compound & symmetry & system & theory & remark & result \\
\hline
HfZrO$_{4}$ (HZO) & Pc, no. 7 & Ti$_{\mathrm{Hf}}$-Al$_{\mathrm{Zr}}$ pair, polar orthorhombic phase, Hf and Zr in alternate (001) planes, charge 0, spin 1/2, about C1 symmetry, nucleus: Zr with 7 O at 2.03 to 2.46 Å, 2.46 Å from the atom with the most spin & DD-PBE0 on HSE06 geometries & a lower, rearranged state exists & quadrupole coupling eQVzz/h of ⁹¹Zr -36.0 MHz; net spin on the atom (in its Voronoi cell) -0.007 electrons \\
wurtzite AlN & P63mc & Zn on Al's site next to Zr on Al's site, charge +1, spin 1/2, about Cs symmetry, nucleus: Zr with 5 N at 2.03 to 2.93 Å, part of the defect, 4.98 Å from the atom with the most spin & r2SCAN on HSE06 geometries & - & quadrupole coupling eQVzz/h of ⁹¹Zr -14.8 MHz; net spin on the atom (in its Voronoi cell) 0.004 electrons \\
monoclinic zirconia & P2$_{1}$/c, no. 14 & Si$_{\mathrm{Zr}}$-C$_{\mathrm{O}}$ pair, charge +1, spin 1/2, on the O site with 4 Zr at a mean 2.21 Å, about C1 symmetry, nucleus: Zr with 7 O at 2.02 to 2.41 Å, 3.39 Å from the atom with the most spin & HSE06 & this charge is never the stable one & quadrupole coupling eQVzz/h of ⁹¹Zr -38.6 MHz; field-gradient asymmetry η 0.43; net spin on the atom (in its Voronoi cell) 0.006 electrons; net s spin on the atom (in its PAW sphere) 0.001 electrons; net p spin on the atom (in its PAW sphere) 0.001 electrons; net d spin on the atom (in its PAW sphere) 0.003 electrons \\
monoclinic gallium oxide & - & Zr$_{\mathrm{Ga}}$-Fe$_{\mathrm{Ga}}$ pair, charge +1, spin 5/2, on the Ga site with 6 O at a mean 2.00 Å and the Ga site with 6 O at a mean 2.00 Å, about C1 symmetry, nucleus: Zr with 6 O at 2.01 to 2.17 Å, part of the defect, 3.13 Å from the atom with the most spin & PBEsol on HSE06 geometries & not checked against measurements & quadrupole coupling eQVzz/h of ⁹¹Zr -29.8 MHz \\
C-type yttrium oxide & - & Zr$_{\mathrm{Y}}$-Ca$_{\mathrm{Y}}$ pair, charge -1, spin 1/2, on the Y site with 6 O at a mean 2.28 Å and the Y site with 6 O at a mean 2.28 Å, about C1 symmetry, nucleus: Zr with 6 O at 2.14 to 2.29 Å, part of the defect and with the most spin & HSE06 & not checked against measurements & quadrupole coupling eQVzz/h of ⁹¹Zr -24.7 MHz; field-gradient asymmetry η 0.70 \\